crystal  space group  system  method  remark  result
InGaZnO4 (amorphous, low density, 5.24 g/cm³)  -  Ga atom (bonded to 4 O; 3.60 Å from the defect) at interstitial H (charge -1; as H on metal; nearest metals Zn at 1.7 Å, Zn at 1.8 Å, Zn at 2.9 Å, In at 3.0 Å and Ga at 3.6 Å)  r2SCAN  such values missed their lab check; a learned potential made the glass; usually not the lowest form at this charge; includes a lasting rearrangement of the glass  C_Q(⁷¹Ga) 7.0 MHz; ηQ 0.47
electron-impact fragmentation of Ru(CO)3(PF3) gas into the anion Ru(CO)2(PF3)⁻ and the cation CO⁺  -  -  PBE0-D3(BJ)//ωB97X-D3(BJ)  not checked against measurements  0 K thermochemical limit for the reaction 13.81 eV
indium zinc oxide (amorphous, 1 In per 3 Zn)  -  O atom (neighbours Zn at 1.86 Å (which has 4 O), Zn at 1.90 Å (4 O), Zn at 1.92 Å (4 O); 3.65 Å from the defect) at interstitial H (charge -1; as H on metal; nearest metals Zn at 1.7 Å, Zn at 1.7 Å, Zn at 2.5 Å, Zn at 2.7 Å and Zn at 2.8 Å)  r2SCAN  not checked against measurements; a learned potential made the glass; usually not the lowest form at this charge; without the cell's charged background, about 0.2 eV higher per unit of positive charge; with the core hole its sign may differ  initial-state O 1s core-level shift (CLS) from the mean O binding energy in the defect-free film -0.99 eV; initial-state O 1s core-level binding energy shift relative to the same atom in the defect-free structure -0.63 eV
hydroxylated α-Al2O3(0001), with 5.1 terminal OH and 5.1 bridging OH per nm²  -  reaction O-H* + HfCl4 → O-HfCl3* + HCl (first ligand exchange), 1.37 nm² cell  r2SCAN+rVV10  not checked against measurements; includes a rearrangement of the surface; other bonds change too  adsorption energy prior to reaction (negative values indicate binding) -2.11 eV
reaction Al(CH3CH(CH2)CH3)* → Al* + CH3CH(CH2)CH3* on Al/Sc-terminated Al3Sc(111) precovered with 13.8 Al per nm²  -  cell cross-section 1.16 nm^2  harmonic transition-state theory on optB88-vdW//rev-vdW-DF2  the same calculation in rev-vdW-DF2 missed its lab check on clean surfaces' barriers  log10 of the forward rate constant in s⁻¹ at 200 °C 4.0; log10 of the forward rate constant in s⁻¹ at 300 °C 5.4; log10 of the forward rate constant in s⁻¹ at 400 °C 6.5; log₁₀(k_−1/s⁻¹), reverse step, per site with θ = 1 for each reacting adsorbate, T = 300 °C 8.9
tetragonal zinc phosphide  -  -  optB88-vdW//rev-vdW-DF2  not checked against measurements  heat of formation (from solid Zn and black phosphorus) -0.22 eV per atom
gas-phase reaction Si(CH3)3(OC(CH3)(CHC(CH3)(O))) → Si(CH2)(CH3)(OC(CH3)(CHC(CH3)(O))) + CH4  -  -  PBE0-D3(BJ)  the same calculation in ωB97M-V missed its lab check on main-group barriers  activation enthalpy at 298 K (one step) 295.0 kJ mol⁻¹; single-step activation entropy at 298 K and 1 bar -27 J/(mol K)
α-AlF3(01-12) with one extra AlF3 formula unit  -  reaction Al* + 3 F* + 3 C2H6(g) → Al(C2H5)3(g) + 3 HF(g) at the added Al atom (originally bonded to 5 F), 1.92 nm^2 surface supercell  HSE06-D3(BJ)//r2SCAN+rVV10  r2SCAN+rVV10 missed its lab check on which materials etch  energy of the overall reaction per atom removed 9.06 eV
[MoCl3(OH)(H2O)2]⁰(aq)  -  triplet state, octahedral geometry  ωB97M-V/SMD//B3LYP-D4 with no outer waters  -  highest occupied MO energy -9.069 eV; LUMO energy (may be a diffuse state) -1.250 eV; implicit-solvent free energy of solvation -130.2 kJ mol⁻¹; electric dipole moment (μ) 13.94 D
gaseous InH2(OH2)  -  name: aquadihydridoindium  ωB97X-D3(BJ)  -  center-to-ligand In-H separation 1.760 Å; In-O internuclear distance 2.508 Å; θ(H–In–H) 119 deg; H-In-O bond angle 88 deg
beta-silicon nitride  P6_3/m  V_N-O_N, most stable geometry for each charge state  HSE06  not checked against measurements  ΔEf (q = 0) at a hydrostatic volume change ΔV/V0 = -1.5% -23 meV; ΔEf (q = 0) at a hydrostatic volume change ΔV/V0 = +1.5% 5 meV; strain-induced shift in formation energy under -2% in-plane biaxial strain on (001), charge state q = 0 50 meV; strain-induced shift in formation energy under +2% in-plane biaxial strain on (001), charge state q = 0 -254 meV; formation enthalpy change of the defect in charge state 0 with uniaxial loading along [100] to -1% strain, preferred orientation -163 meV; formation enthalpy change of the defect in charge state 0 with uniaxial loading along [100] to +1% strain, preferred orientation -188 meV
gaseous Ni(vtms)(CO)2  -  name: dicarbonyl(vinyltrimethylsilane)nickel  ωB97X-D3(BJ)  -  shortest Ni–C bond length (central atom to ligand) 1.797 Å; longest Ni(center)–C(ligand) distance 2.021 Å; θ(C–Ni–C) 114 deg; smallest C-Ni-vtms angle 121 degrees; largest C-Ni-vtms angle 125 degrees
clean tungsten (110) surface  -  reaction [C4H10O3P]* + Mo(CO)6 → [C4H10O3P]Mo(CO)5* + CO at a full inhibitor layer of butylphosphonic acid (bound by BuPO3H2 → PC4H10O3* + ½ H2; 5.4 per nm²), less one molecule per cell,, 1.48 nm² supercell, gas pressure 10 Pa  transition-state theory on r2SCAN+rVV10  not checked against measurements; a higher saddle may lie on the way; from a constrained structure, not a true saddle; the reference layer relaxed to a lower form; with estimated vibrations  Arrhenius activation energy at 250 °C, relative to the adsorbed state 1.85 eV; log10(ν / s⁻¹) of the reaction out of the adsorbed state at 250 °C 10.0; log k (base 10, k in s⁻¹) for the surface reaction from the adsorbed state at 250 °C -7.9; lg(k_rev/s⁻¹), T = 250 °C 12.4; log10 of the reactive sticking probability at 250 °C -20.2
MoCl5 adsorbed on bare Si(100), with buckled dimers (p(2×2))  -  coverage 0.85 per nm², reacted: split into MoCl3 (on Si) and 2 × Cl (on Si), 2 Mo-Cl bonds opened  r2SCAN+rVV10  this method missed its lab check; other products may be lower  adsorption energy of the reacted state relative to the gas-phase molecule (negative if exothermic) -5.46 eV
C  Fd-3m  As on C's site next to O on C's site, charge +1, atom: O with 2 C at 1.42 Å and 1 As at 1.77 Å, part of the defect  HSE06 ΔSCF on r2SCAN geometries  such values missed their lab check  O 1s XPS chemical shift vs. interstitial O (q = 0) 2.35 eV
uncovered (111) face of CoSi2 with a terminal silicon–cobalt–silicon trilayer  -  surface Co atom (bonded to 7 Si, and to Cl of the adsorbate; 0.5 Å below the adsorbate-free surface's top heavy atom) beside adsorbed atomic Cl, adsorption density 0.91 nm⁻²  r2SCAN ΔSCF on r2SCAN+rVV10 geometries  its lab check passed, but had no case like this  Co 2p3/2 chemical shift referenced to the substrate's own Co 2p3/2 line -0.33 eV; initial-state contribution to the substrate-referenced cobalt 2p3/2 binding-energy shift -0.12 eV; relaxation contribution to the Co 2p3/2 chemical shift with respect to the substrate peak -0.21 eV
TiO2 glass  -  one H2 molecule, at the bottleneck of one simulation cell, within a ring of 4 Ti and 4 O, centered 1.83 Å from the nearest atom of the unperturbed glass, shortest contact H···O 1.91 Å  rev-vdW-DF2 on r2SCAN+rVV10 geometries  not checked against measurements; a learned potential made the glass; for the intact gas, which may also react with the glass  bottleneck energy of the easiest permeation path through the glass, relative to the permeant in vacuum 1.46 eV; energy barrier for diffusion along the easiest path through the glass (highest point minus lowest-energy site) 1.28 eV
BH2OC(CH3)(CHC(CH3)(O))(ads) → BHOC(CH3)(CHC(CH3)(O))(ads) + H(ads) on Rh(211)  -  -  RPBE//rev-vdW-DF2  -  forward activation barrier from the adsorbed reactant 0.26 eV; transition-state energy relative to the gas-phase reactant -0.21 eV
surface reaction CH3CCHC_ads → CH2CCHC_ads + H_ads on NiSi(010) terminated by both Ni and Si atoms (axis convention b < a < c)  -  -  r2SCAN+rVV10//rev-vdW-DF2  not checked against measurements  reaction energy E_rxn, non-interacting separate adsorbates 0.13 eV
transfer of one hydrogen atom from adsorbed Mo(NH)(OH) to the Mo/N-terminated β-Mo2N(001) surface to leave adsorbed Mo(OH)N  -  -  harmonic transition-state theory on r2SCAN+rVV10//rev-vdW-DF2  the same calculation in rev-vdW-DF2 missed its lab check on barriers  log10 of the forward rate constant in s⁻¹ at 200 °C 1.0; log10 of the forward rate constant in s⁻¹ at 300 °C 3.2; log10 of the forward rate constant in s⁻¹ at 400 °C 4.7; log₁₀(k_−1/s⁻¹), reverse step, per site with θ = 1 for each reacting adsorbate, T = 300 °C 3.4
SiC  F-43m  Frank partial of vacancy type, Burgers vector 1/3⟨111⟩, line along ⟨110⟩, fault plane (111), lowest core structure found, dipole array with cores 13 Å apart  r2SCAN  not checked against measurements; the cell has little or no gap, so it may not be converged  most acute bond angle at the carbon core 92 deg; maximum bond angle at the C core 148 deg
isolated system of one neutral silicon atom and one neutral copper atom  -  lowest state found, a positive value means Cu is the positive end of the dipole  scalar-relativistic r2SCAN  -  dipole moment function μ(R) at R = 0.5 Å 2.02 D; dipole moment function μ(R) at R = 0.6 Å 2.92 D; dipole moment function μ(R) at R = 0.7 Å 1.74 D; dipole moment function μ(R) at R = 0.8 Å 0.52 D; dipole moment function μ(R) at R = 0.9 Å 0.11 D; dipole moment function μ(R) at R = 1 Å 0.05 D
the gas-phase reaction SiCl(CH3)3 + SiH(OSiH3)3 → SiH(CH3)3 + SiCl(OSiH3)3  -  second reactant: a molecular model of a hydride; surface modeled: silica  transition-state theory with Eckart tunneling on ωB97M-V//ωB97X-D3(BJ)  not checked against measurements  log10 of the high-pressure-limit rate constant (cm³ molecule⁻¹ s⁻¹) at 100 °C -39.7; log10 of the high-pressure-limit rate constant (cm³ molecule⁻¹ s⁻¹) at 200 °C -34.6; log10 of the high-pressure-limit rate constant (cm³ molecule⁻¹ s⁻¹) at 300 °C -31.3; log10 of the high-pressure-limit rate constant (cm³ molecule⁻¹ s⁻¹) at 400 °C -28.9
bond scission of adsorbed MoO2F2 that gives MoOF2* and O* on molybdenum (321)  -  -  harmonic transition-state theory on r2SCAN+rVV10//rev-vdW-DF2  the same calculation in rev-vdW-DF2 missed its lab check on barriers; it probably has a faster way to split  log10 of the forward rate constant in s⁻¹ at 200 °C 8.7; log10 of the forward rate constant in s⁻¹ at 300 °C 9.4; log10 of the forward rate constant in s⁻¹ at 400 °C 10.0; log₁₀(k_−1/s⁻¹), reverse step, per site with θ = 1 for each reacting adsorbate, T = 300 °C 6.7; log10 of the reactive sticking probability at 300 °C 0.0
isolated system of one neutral helium atom and one neutral zinc atom  -  lowest state identified, spin-unrestricted SCF  scalar-relativistic r2SCAN  -  twice the total spin projection (2S_z) at 0.25 Å 2; twice the total spin projection (2S_z) at 0.3 Å 2; twice the total spin projection (2S_z) at 0.35 Å 2; twice the total spin projection (2S_z) at 0.4 Å 2; twice the total spin projection (2S_z) at 0.45 Å 2; twice the total spin projection (2S_z) at 0.5 Å 2
gaseous InMe2(NCO)  -  name: (isocyanato)dimethylindium  ωB97M-V//ωB97X-D3(BJ)  not checked against measurements  IP_vert 9.71 eV; adiabatic ionization energy (AIE) 9.00 eV; AEA 0.96 eV; E(neutral) − E(anion) at the anion's equilibrium geometry 1.91 eV
gas-phase dissociation PtMe2(cod)⁺ → PtMe2 + cod⁺  -  cod: 1,5-cyclooctadiene  ωB97M-V//ωB97X-D3(BJ)  not checked against measurements  dissociation energy at 0 K 3.48 eV
isolated system of one neutral boron atom and one neutral chromium atom  -  lowest electronic state obtained, classical binary collision, repulsive part of the potential only, energy in the centre-of-mass frame  scalar-relativistic LDA  not checked against measurements  transport cross-section σtr at E = 100 eV 1.75 Å²; transport cross-section σtr at E = 300 eV 0.992 Å²; transport cross-section σtr at E = 1000 eV 0.424 Å²; transport cross-section σtr at E = 3000 eV 0.168 Å²
Ni adatom on Ni(111)  -  -  transition-state theory on RPBE  the same calculation in r2SCAN+rVV10 missed its lab check on barriers; only a scale, as the barrier is under 3 kT  per-path rate constant for hopping in the lowest-barrier direction at 100 °C 1.2e+11 s⁻¹; per-path rate constant for hopping in the lowest-barrier direction at 250 °C 2.7e+11 s⁻¹; per-path rate constant for hopping in the lowest-barrier direction at 400 °C 4.4e+11 s⁻¹
Si–N bond cleavage by aqueous H2F3⁻ in the silicon nitride cluster model Si(NH2)3-N(SiH3)2  -  1 M etchant, 3 more waters treated explicitly, associative channel  ωB97M-V/SMD//B3LYP-D4  this method missed its lab check; the change with temperature is unreliable; probably overstates the barrier, as another protonated group would leave first; ωB97M-V's Si-N barriers are far below those from measured etch rates  ΔG‡ at 80 °C (maximum rise in G from the reactants or any prior on- or off-path minimum) 77.3 kJ mol⁻¹; log10 of the Eyring rate constant per bond (s⁻¹) at 80 °C and 1 M etchant 1.4
dimer-reconstructed clean (100) surface of germanium, p(2×2) with buckled dimers  -  etch step (*Ge)2(*GeF)GeF → the surface without it + GeF2(g) (GeF2 leaving, with its neighbour's F; once the site has reacted with 1 F2), 1.28 nm^2 surface supercell  HSE06-D3(BJ)//r2SCAN+rVV10  r2SCAN+rVV10 missed its lab check on barriers; a lower path may exist; for the first to leave a perfect terrace; it's only for a move to another site; the saddle may be that of another motion  effective barrier including desorption, defined as the largest rise from any state to a later state 3.44 eV
gaseous Co(CO)4  -  name: tetracarbonylcobalt  ωB97M-V//ωB97X-D3(BJ)  -  IP_vert 7.90 eV